Calculated properties

With r2SCAN-D4//PBE0-D3(BJ), we obtain for the gas-phase reaction HfCp2Cl2 → HfCpCl2 + Cp (remark: not checked against measurements) a reaction enthalpy Δ$_{r}$H at T = 298 K of 358.9 kJ mol⁻¹.

Calculations on the rupture of the Si–N linkage of Si(NHSiH$_{3}$)$_{3}$–NH$_{2}$ (a molecular model of silicon nitride) on reaction with the F⁻ ion in water (3 additional explicit H₂O, etchant at 1 mol L⁻¹, associative reaction path) with ωB97M-V/SMD//B3LYP-D4 (remark: this method missed its lab check) yield an electronic energy of the entrance-channel complex relative to the separated-reactant asymptote of -43.4 kJ mol⁻¹, an electronic energy of the first saddle point (Si–F bond formation) measured from the separated reactants of -25.8 kJ mol⁻¹, a ΔE$_{elec}$ of the first intermediate (adduct) vs. separated reactants of -42.2 kJ mol⁻¹, an electronic energy of TS2 (H transfer) relative to the separated reactants of -34.3 kJ mol⁻¹, an electronic energy change on forming the second intermediate (an adduct) from the isolated reactants of -50.9 kJ mol⁻¹ and a TS3 electronic energy (Si-N bond breaks, vs. free reactants) of -8.0 kJ mol⁻¹.

With HSE06 hybrid DFT, we obtain for host-network oxygen near the interface of a-InGaZnO$_{4}$ covered by a-SiO$_{2}$ (6.4 Å into the amorphous InGaZnO4 from interface 1, total charge +1, reaction: O-H → H on another O, sought towards the channel's middle) (remark: one path at one site in one model; not checked against measurements) a reverse activation energy of 0.31 eV.

With PBEsol ΔSCF on r2SCAN geometries, we obtain for the Ge–O complex (Ge$_\text{Ga}$–O$_\text{N}$) in gallium(III) nitride (charge 0, atom: Ga with 1 O at 1.89 Å and 3 N at 1.94 to 1.95 Å, 1.9 Å from the defect) (remark: such values missed their lab check, which had only other elements) a Ga 2p binding energy shift with respect to the pristine bulk of 0.15 eV.

With ωB97M-V/SMD//B3LYP-D4, we obtain for the third transition state in the aqueous cleavage of the Si-N bond of Si(NH2)2-NH in the ring Si(NH2)2NH(SiH2NH)3 (a cluster model of silicon nitride) by HF (3 further explicit waters, etchant at 1 mol/L, associative path; at this point: H transfer) a Wiberg bond order between the central Si and the leaving N of 0.50, a q$_{IAO}$(central Si) of 1.75 e and an IAO charge q(N) of the leaving atom of -0.96 e.

With r2SCAN+rVV10//rev-vdW-DF2, we obtain for the reaction Al(hfac)I* → AlI* + hfac* on Al-terminated θ-CuAl2(001) (hfac: hexafluoroacetylacetonate) (remark: this method puts whole depositions too far uphill; the surface itself rearranges) a reaction energy with each species adsorbed separately of 0.38 eV.

With r2SCAN meta-GGA, we obtain for an In atom (bonded to 6 O at 2.16 to 2.25 Å) in amorphous oxide of In and Zn in the atomic ratio 1:1 (defect-free, melt-quenched sample 3) (remark: such values missed their lab check, which had only other elements; a learned potential made the glass) a ¹¹⁵In quadrupolar coupling constant C_Q of 122 MHz and an asymmetry parameter η of the electric field gradient tensor of 0.68.

With ωB97M-V//ωB97X-D3(BJ), we obtain for the gas-phase dissociation CoCl2(tmeda) → CoCl(tmeda) + Cl (tmeda: tetramethylethylenediamine) (remark: not checked against measurements) a bond dissociation energy at 0 K of 4.29 eV.

Calculations on hexafluorobutadiene adsorbed on Si(111), with one H on each top Si atom (not dissociated, surface concentration 0.87E14 cm-2) with HSE06-D3//r2SCAN+rVV10 (remark: not checked against measurements) yield an adsorbate binding energy E$_{b}$ (more negative = stronger binding) of -0.30 eV.

With DD-PBE0 on HSE06 geometries, we obtain for the N–vacancy complex (N$_\text{O}$–v$_\text{Mg}$) in magnesia (charge -2, spin 1/2, about C4v symmetry, nucleus: O with 6 Mg at 2.09 to 2.18 Å, 2.96 Å from the atom with the most spin, mean of 4 alike) an isotropic part of the ¹⁷O hyperfine tensor of -5.33 MHz, a ¹⁷O dipolar hyperfine coupling T (A∥ = a$_{iso}$ + 2T) of -2.52 MHz, a ¹⁷O C$_{Q}$ of -0.12 MHz and a spin density integrated over the atom's Voronoi cell of 0.013 electrons.

With PBE0-D3(BJ)//ωB97X-D3(BJ), we obtain for the gas-phase ion-pair formation e⁻ + CrMe2 → CrMe⁺ + CH3⁻ + e⁻ (remark: not checked against measurements) a 0 K thermochemical limit for the reaction of 9.37 eV.

With HSE06-D3(BJ)//r2SCAN+rVV10, we obtain for the reaction Cl* + H* → HCl(g) (recombinative desorption) at neighbouring atoms of two dimers in one row (Ge-Cl and Ge-H) on otherwise H-covered Si0.5Ge0.5(001)-2×1, strained to the lattice of Si (−2.0%) (2.36 nm² cell) (remark: r2SCAN+rVV10 missed its lab check on barriers; a state with two lone dangling bonds may have a lower, spin-polarized form; no saddle was found; one random arrangement of the alloy) an E$_{act}$ of 2.48 eV and an overall energy barrier including desorption (largest rise from any state to a later one) of 2.48 eV.

Calculations on dissociation of adsorbed CO$_{2}$ into CO* and O* on Si-terminated Mo$_{5}$Si$_{3}$(110) with optB88-vdW//rev-vdW-DF2 (remark: not checked against measurements) yield a reaction energy with each species adsorbed separately of -1.46 eV.

With scalar-relativistic LDA, we obtain for an isolated pair of neutral S and Sr atoms (lowest electronic state found, relative to the separate atoms) (remark: not checked against measurements) an interaction energy at a separation of 0.5 Å of 1184.7 eV, an interaction energy at a separation of 0.6 Å of 670.0 eV, an interaction energy at a separation of 0.7 Å of 415.6 eV, an interaction energy at a separation of 0.8 Å of 272.6 eV, an interaction energy at a separation of 0.9 Å of 181.5 eV and an interaction energy at a separation of 1 Å of 120.1 eV.

With r2SCAN on r2SCAN+rVV10 geometries, we obtain for a C atom (bonded to H and 2 C; one of 3 alike) of intact adsorbed pyridine on SiO$_{2}$(101) (α-cristobalite, 4.9 F nm⁻²) (adsorption density 0.61 nm⁻²) an initial-state Bader charge of C (no core hole) of 0.06 e, a Bader atomic charge q(C) in the core-hole final state, hole charge counted of -1.22 e, a Bader electrons gained by the adsorbate upon core-hole creation (overestimates the charge transfer) of 0.08 and a CLS_max − CLS_min for C 1s over like atoms (initial state) of 0.29 eV.

With PBE0-D3(BJ)//ωB97X-D3(BJ), we obtain for Cl-atom loss on electron ionization of gaseous SiH$_{2}$Cl$_{2}$ (products: SiH$_{2}$Cl⁺ + Cl + 2 e⁻) (remark: not checked against measurements) a 0 K thermochemical limit for the reaction of 12.59 eV.

Calculations on a Zn atom (bonded to 4 O at 1.87 to 2.07 Å) in amorphous InGaZnO$_{4}$ with a low mass density of 4.75 g cm⁻³ (defect-free, melt-quenched sample 6) with LAK on r2SCAN geometries (remark: such values missed their lab check; a learned potential made the glass; the sign means little, as η is near 1) yield a C_Q (e²qQ/h) of ⁶⁷Zn of 24.0 MHz.

With binary-encounter-Bethe (BEB) theory on Hartree-Fock orbitals with an ωB97M-V threshold, we obtain for gaseous MnO2F (name: fluorodioxomanganese) (remark: not checked against measurements; its ionization threshold is unsure; Hartree-Fock's electronic state may differ from DFT's; a ground state's spin is unsure) a Maxwellian EII rate coefficient at kT_e = 2 eV of 1.8e-17 m³/s, a Maxwellian EII rate coefficient at kT_e = 3 eV of 2.7e-16 m³/s, a Maxwellian EII rate coefficient at kT_e = 5 eV of 3e-15 m³/s and a Maxwellian EII rate coefficient at kT_e = 10 eV of 2.3e-14 m³/s.

With LAK on r2SCAN geometries, we obtain for an O atom (bonded to 1 In, 2 Ga and 1 Zn; 2.50 Å from the defect) at an O vacancy (charge 0; the missing O was bonded to 1 In and 3 Ga; nearest metals Ga at 1.4 Å, Ga at 1.5 Å, Ga at 2.4 Å, In at 2.4 Å and Ga at 3.2 Å) in amorphous In-Ga-Zn oxide (In:Ga:Zn = 1:3:2) (remark: such values missed their lab check; a learned potential made the glass) a C_Q (e²qQ/h) of ¹⁷O of 2.79 MHz.

Calculations on OH⁻-mediated Si–O bond scission in aqueous Si(OH)$_{3}$-OSn(OH)$_{3}$ (a molecular model of tin silicate) (3 additional explicit H₂O, etchant at 1 mol L⁻¹, associative reaction path) with r2SCAN-D4/SMD//B3LYP-D4 (remark: this method missed its lab check; the metal has fewer neighbors than in many solids, so may react far more easily than its film; the metal may hold too few waters; forms with a further bridge, which can be much lower, were left out) yield a ΔG‡ at 25 °C (maximum rise in G from the reactants or any prior minimum) of 87.8 kJ mol⁻¹ and a lg(k/s⁻¹) per bond from Eyring theory at 25 °C and c(etchant) = 1 mol/L of -2.6.

With a mean-field microkinetic model on RPBE//rev-vdW-DF2 (worse than guessing on published processes), we obtain for thermal ALD of RuAl on Al-terminated RuAl(100) from Ru(acac)2(CO)2, then AlH3(N(CH3)3) (doses: 10 Pa for 2 s then 100 Pa for 10 s, with 5 s purges, acac: acetylacetonate) (remark: this model missed its lab check; the model has no sink for the precursor's carbon, so any that stays limits growth; some by-products' volatility is assumed; the cycles deposit an excess of the co-reactant's metal; the co-reactant alone keeps depositing its own metal) a net Al GPC at 400 °C of 51000 atoms/nm² and a net Ru GPC at 400 °C of 0.00 atoms/nm².

With harmonic transition-state theory on rev-vdW-DF2, we obtain for cyclo[C(CHCH)CHCHCHCH]* + * → cyclo[C(CHC)CHCHCHCH]* + H* over Ru(0001) (remark: this method missed its lab check on barriers) a log10 of the forward rate coefficient in s⁻¹ at 200 °C of 10.5, a log10 of the forward rate coefficient in s⁻¹ at 300 °C of 11.0, a log10 of the forward rate coefficient in s⁻¹ at 400 °C of 11.4 and a log10 of the reverse rate constant in s⁻¹ at 300 °C, per site at unit coverages of 8.0.

Calculations on bond scission in adsorbed NHNH to give 2 NH* on Rh(111) with optB88-vdW//rev-vdW-DF2 (remark: the same calculation in rev-vdW-DF2 missed its lab check) yield an activation barrier relative to the adsorbed reactant of 0.80 eV and an E$_{a}$,app (from the gas-phase reactant) of -1.13 eV.

Calculations on the reaction cyclo[C(CCH)CCHCHCH]* → cyclo[C(C)CCHCHCH]* + CH* on Al/Ni-terminated NiAl(110) with optB88-vdW//rev-vdW-DF2 (remark: the same calculation in rev-vdW-DF2 missed its lab check) yield an activation barrier relative to the adsorbed reactant of 1.47 eV.